First-principles data

| compound | space group | system | theory | remark | result |
|---|---|---|---|---|---|
| α-cristobalite SiO2(101) with 4.9 single silanols per nm² | - | etch step (*O)3SiF + H2S(g) → (*O)2SiF(SH) + *OH (H2S breaking the Si-O back bond), 1.63 nm² cell | r²SCAN+rVV10 | charges from the smooth valence density | total Bader charge of the atoms that came from the gas (at the transition state) 0.01 e; total Bader charge of the atoms that came from the gas (with the products adsorbed) 0.02 e |
| gas-phase reaction Ru(Me-amd)2(CO)2 + NH3 → Ru(NH2)(Me-amd)(CO)2 + HMe-amd | - | Me-amd: N,N'-dimethylacetamidinato | transition-state theory on ωB97M-V//PBE0-D3(BJ) | not checked against measurements; the saddle lies below the separated products; the reactants first form a complex; the barrier from the reactants' complex may be much higher | log10 of the rate per molecule in s⁻¹ under 100 Pa of the co-reactant (200 °C) -4.3; log10 of the rate per molecule in s⁻¹ under 100 Pa of the co-reactant (300 °C) -1.8; log10 of the rate per molecule in s⁻¹ under 100 Pa of the co-reactant (400 °C) -0.1 |
| the reaction Ta(NH2)Br3* → Ta(NH)Br3* + H* on N-terminated ε-TaN(10-11) | - | - | harmonic transition-state theory on r²SCAN+rVV10//rev-vdW-DF2 | the same calculation in rev-vdW-DF2 missed its lab check on barriers | log10 of the forward rate constant in s⁻¹ (200 °C) 3.2; log10 of the forward rate constant in s⁻¹ (300 °C) 5.0; log10 of the forward rate constant in s⁻¹ (400 °C) 6.2; log10 of the backward rate constant in s⁻¹ (300 °C, per site at unit coverages) -4.6 |
| gaseous TaCl4(NHMe) | - | name: tetrachloro(methylamido)tantalum | ωB97M-V//ωB97X-D3(BJ) | - | change in the cation's energy on relaxing from the neutral's geometry -1.18 eV; change in the anion's energy on relaxing from the neutral's geometry -0.27 eV |
| clean (101) face of TiO2 in the anatase structure | - | surface O atom (bonded to 2 Ti, and to Hf of the adsorbate; level with the adsorbate-free surface's top heavy atom; one of 2 alike) beside the adsorbed product of the step Hf(NMe2)4 → Hf(NMe2)3* + NMe2*, adsorbed at a surface density of 0.86 × 10¹⁴ per cm² | r²SCAN on r²SCAN+rVV10 geometries | the product may have lower forms | Bader charge of O (ground state) -1.20 e; Bader charge of O (with the core hole, counting its charge) -0.77 e |
| a Ge dangling bond (backed by two O and one Ge) with added H near the interface of GeO2 on Ge(001) (model 2) | - | 1.2 Å into the amorphous GeO2 from interface 1 | DFT-HSE06 | one site in one model; a lower structure may be missing; not checked against measurements | binding energy (positive if bound) relative to a free H atom (charge 0 before and after) 3.23 eV; binding energy (positive if bound) relative to a free H atom (Fermi level at the VBM of Ge) 2.61 eV; binding energy (positive if bound) relative to a free H atom (Fermi level at mid-gap of Ge) 2.95 eV; binding energy (positive if bound) relative to a free H atom (Fermi level at the CBM of Ge) 2.94 eV |
| the reaction BHOC(CH3)(CHC(CH3)(O))* → BOC(CH3)(CHC(CH3)(O))* + H* on Cu(111) | - | - | r²SCAN+rVV10//rev-vdW-DF2 | the same calculation in rev-vdW-DF2 missed its lab check | activation barrier from the adsorbed reactant 0.37 eV |
| In-Ga-Zn oxide (amorphous, 1:3:6 metal atomic ratio) | - | In atom (bonded to 5 O; to 6 O without the defect; 2.12 Å from the defect) at an O vacancy (charge +2; the missing O was bonded to 1 In and 2 Zn; nearest metals In at 2.1 Å, Zn at 2.3 Å, Zn at 3.0 Å, Ga at 3.3 Å and Zn at 3.4 Å) | LAK on r²SCAN geometries | such values missed their lab check, which had only other elements; a learned potential made the glass | quadrupole coupling C_Q of ¹¹⁵In -350 MHz |
| protolytic ligand substitution of AlCl3(g) with CH3CH(CH3)OH(g) that produces Al(CH3CH(CH3)O)Cl2(g) and releases HCl(g) | - | - | collision-limit rate theory on ωB97M-V//ωB97X-D3(BJ) | this method missed its lab check on rates; no saddle was found, and the real rate may be far lower; the pair may be trapped as a complex | log10 of an upper bound on the reaction probability per collision (100 °C, high-pressure limit) -2.9; log10 of an upper bound on the reaction probability per collision (200 °C, high-pressure limit) -2.6; log10 of an upper bound on the reaction probability per collision (300 °C, high-pressure limit) -2.5; log10 of an upper bound on the reaction probability per collision (400 °C, high-pressure limit) -2.4 |
| (10-14) facet of MgCl2 | - | reaction Mg* + 2 Cl* + 2 iPrOH(g) → Mg vacancy + Mg(OiPr)2(g) + 2 HCl(g) at a top Mg atom (originally bonded to 5 Cl), periodic surface cell, 1.56 nm² in area | RPBE//r²SCAN+rVV10 | r2SCAN+rVV10 missed its lab check on which materials etch | overall reaction energy per atom removed 3.77 eV |
| low-density amorphous InGaZnO4 (5.24 g/cm³) | - | O atom (of those within 4 Å) whose 1s level changes most at an O vacancy (charge 0) | LAK with a full core hole on r²SCAN geometries | such values missed their lab check; a learned potential made the glass; some sites include a lasting rearrangement of the glass | centroid of the O K-edge absorption (over 528 to 548 eV, with 1 eV broadening, calibrated to ZnO's measured peak, mean over 17 sites) 538.46 eV; centroid of the O K-edge absorption (over 528 to 548 eV, with 1 eV broadening, calibrated to ZnO's measured peak, lowest of 17 sites) 538.03 eV; centroid of the O K-edge absorption (over 528 to 548 eV, with 1 eV broadening, calibrated to ZnO's measured peak, highest of 17 sites) 538.76 eV; scatter (1σ) of the centroid of the O K-edge absorption (over 17 sites) 0.23 eV; centroid of the O K-edge absorption (over 528 to 548 eV, with 1 eV broadening, calibrated to ZnO's measured peak, mean over the 4 sites where it's bonded to 1 In and 2 Ga) 538.53 eV; centroid of the O K-edge absorption (over 528 to 548 eV, with 1 eV broadening, calibrated to ZnO's measured peak, mean over the 3 sites where it's bonded to 1 In, 1 Ga and 1 Zn) 538.41 eV |
| amorphous Al2O3 with 7.2 OH per nm² | - | reaction OH* + APTES → C9H22NO3Si* + H2O (APTES = (3-aminopropyl)triethoxysilane), 1.11 nm² cell, gas at 10 Pa | transition-state theory on optB88-vdW//r²SCAN+rVV10 | r2SCAN+rVV10 missed its lab check on sticking probabilities; a lower path may exist; crowded by its periodic images; one patch of a glass that a learned potential made; the slab has a lower form; with estimated vibrations | log10 of the net rate per site in s⁻¹, ignoring competing reactions (150 °C) -6.2; log10 of the net rate per site in s⁻¹, ignoring competing reactions (250 °C) -2.7; log10 of the net rate per site in s⁻¹, ignoring competing reactions (350 °C) -0.4; log10 of the net rate per site in s⁻¹, ignoring competing reactions (450 °C) 0.5 |
| H_i defect in amorphous Ga-Zn oxide, cation ratio Ga:Zn = 1:5 | - | mean across samples | HISS | a learned potential made the glass; not checked against measurements; some of its traps are shallow in r2SCAN, and may ionise in a larger cell | transition level below conduction band (+1/-1, between each charge's most stable site) -0.20 eV |
| In-Ga-Zn oxide (amorphous, 1:4:1 metal atomic ratio) | - | O atom (bonded to 3 Ga; 2.69 Å from the defect) at an O vacancy (charge 0; the missing O was bonded to 3 Ga; nearest metals Ga at 1.4 Å, Ga at 1.6 Å, Ga at 2.1 Å, Ga at 2.8 Å and Ga at 3.4 Å) | HSE06 on r²SCAN geometries | such values missed their lab check; a learned potential made the glass | quadrupole coupling C_Q of ¹⁷O 6.72 MHz |
| zinc blende GaN with In on 8.33% of the cation sites | - | stress-free, one quasi-random Ga44In4N48 cell | DFT (LDA) | not checked against measurements | energy relative to the wurtzite phase 10.8 meV per formula unit |
| the reaction SiOC(CF3)(CHC(CF3)(O))* → hfac* + Si* on Rh(211) | - | hfac: hexafluoroacetylacetonate | r²SCAN+rVV10//rev-vdW-DF2 | the same calculation in rev-vdW-DF2 missed its lab check; the barrier may be too low, as DFT didn't follow the whole path; the slab's lower magnetic state isn't used | activation barrier from the adsorbed reactant 1.19 eV |
| aqueous-phase reaction between CH3C(O)OOH and SiF2(SiH3)2 forming CH3COOH and SiF2(SiH3)(OSiH3) | - | in pure water, 1 M undissociated molecules, continuum solvation only | ωB97M-V/SMD//B3LYP-D4 | checked against only a few measurements | Gibbs energy of reaction at 25 °C -553.1 kJ/mol; electronic energy of reaction -560.1 kJ/mol |
| B-Nb2O5 | C2/c | Ca on Nb's site | DD-RSH-CAM | - | zero phonon line (electron capture at charge -2) 2.76 eV; relaxation energy (electron capture at charge -2) 2.02 eV; mean phonon energy (electron capture at charge -2) 58 meV; lower bound on the Huang Rhys factor (electron capture at charge -2) 34.8; classical barrier to nonradiative capture (electron capture at charge -2) 0.07 eV |
| Al | Fm-3m | free-standing 1.27 nm diameter [111] nanowire, 55 atoms per repeat | DFT-r2SCAN | - | share of the bulk's bonds lost in the ideal cut (bonds of up to 3.38 Å) 22 %; share of undercoordinated atoms in the ideal cut 65 % |
| H2O adsorbed on Cl-terminated Si(100)-(2×1) with one Cl per dimer atom | - | molecular adsorption, coverage 0.85 nm⁻² | r²SCAN+rVV10 | - | shortest hydrogen bond (O-H···Cl, from the adsorbate's H to the acceptor) 2.33 Å; largest change in O-H bond length on adsorption 0.008 Å |
| In-Ga-Zn oxide (amorphous, 5:1:3 metal atomic ratio) | - | hydroxyl's O at an O vacancy holding two H (charge +2) | LAK ΔSCF on r²SCAN geometries | a learned potential made the glass; some sites include a lasting rearrangement of the glass | scatter (1σ) of the core-level O 1s binding-energy shift (over 4 sites) 0.32 eV |
| amorphous Si2N2O with 1.7 NH2, 3.4 OH and 3.4 NH per nm² | - | reaction O-H* + SiHCl3 → O-SiHCl2* + HCl, 1.18 nm² cell, gas at 10 Pa | transition-state theory on r²SCAN+rVV10 | this method missed its lab check on sticking probabilities; its edge-sharing tetrahedra may be unusually reactive; one patch of a glass that a learned potential made; the slab has a lower form | log10 of the reaction probability per collision (250 °C) -3.7 |
| P42/nmc-phase ZrO2 with 6.25% Mo cation substitution compensated by vacancies on 3.12% of the cation sites | - | σ = 0, single SQS configuration, Zr29Mo2O64 | DFT-r2SCAN | not checked against measurements | shortest edge of the pseudocubic cell 5.092 Å; middle edge of the pseudocubic cell 5.110 Å; longest edge of the pseudocubic cell 5.240 Å |
| (-111) facet of monoclinic HfO2 hydroxylated to 2.3 terminal and 2.3 bridging OH sites per nm² | - | band of the O-H stretch of hydrogen-bonded OH bonded to two Hf (3 modes per cell) at the reacting site before the step O-H* + HfI4 → O-HfI3* + HI, computational cell 1.3 nm² in area | rev-vdW-DF2 | such values missed their lab check in r2SCAN+rVV10 | harmonic wavenumber (intensity-weighted mean) 2946 cm-1 |
| free pair of neutral sulfur and cobalt atoms | - | lowest electronic state found, head-on collision, vs. center-of-mass energy | scalar-relativistic Hartree-Fock | not checked against measurements | distance of closest approach (at 1 eV) 1.763 Å; distance of closest approach (at 3 eV) 1.632 Å; distance of closest approach (at 10 eV) 1.416 Å; distance of closest approach (at 30 eV) 1.167 Å; distance of closest approach (at 100 eV) 0.891 Å; distance of closest approach (at 300 eV) 0.688 Å |
| gaseous BH3(NCMe) | - | name: (acetonitrile)trihydridoboron | ωB97M-V//ωB97X-D3(BJ) | - | H 1s share of the orbital emptied by vertical ionization 49 %; B 2p share of the orbital emptied by vertical ionization 35 %; C 2p share of the orbital emptied by vertical ionization 9 %; share of the orbital emptied by vertical ionization that lies outside the free atoms' occupied shells 5 %; root-mean-square radius of the orbital emptied by vertical ionization 1.6 Å |
| Si substituting for Mo at the coincidence interface of tetragonal MoSi2(110) with N-terminated TiN(111) | - | antisite areal density 1/0.71 nm⁻², 4:9 coincidence-site supercell, twisted by 0.1°, with 0.9% and 0.6% strain on TiN | DFT-r2SCAN | this method missed its lab check; an idealized interface, with no sites tried inside the TiN; the fracture surfaces are metastable | Rice-Wang change in the work of separation per antisite atom (negative if embrittling) (antisite atom on the MoSi2 fracture surface) -1.78 eV; change in the work of separation per area (antisite atom on the MoSi2 fracture surface) -0.40 J/m² |
| clean (110) surface of tungsten with adsorbed N,N-dimethyltrimethylsilylamine | - | molecular adsorption, coverage 0.88 nm⁻² | r²SCAN+rVV10 | - | shortest bond from adsorbate N to surface W 2.42 Å; largest change in Si-N bond length on adsorption 0.098 Å; largest change in C-N bond length on adsorption 0.034 Å; largest change in C-H bond length on adsorption 0.013 Å |
| NiAl | Pm-3m | Na migration by the vacancy mechanism, on Ni's site, paired with a vacancy of Ni | PBEsol on r²SCAN geometries | not checked against measurements | solute-vacancy binding energy (positive if they attract) 0.10 eV |
| gaseous In(OMe) | - | - | ωB97M-V//PBE0-D3(BJ) | - | ground-state spin multiplicity 1 |
| the reaction SiCl2CH3* → CH3* + SiCl2* on Mo(110) | - | - | r²SCAN+rVV10//rev-vdW-DF2 | the same calculation in rev-vdW-DF2 missed its lab check; the barrier may be far too high, as the path may not begin at the reactant's lowest pose; further bonds break past the saddle | activation barrier from the adsorbed reactant 2.77 eV |
| Mo replacing Cu at the (101)[010] STGB in θ-CuAl2 | - | solute on a boundary-plane Cu site, areal density one per 0.92 nm² | DFT-r2SCAN | not checked against measurements; a lower structure of the clean boundary exists | segregation energy from a substitutional site in bulk CuAl2 (negative if bound) -0.17 eV |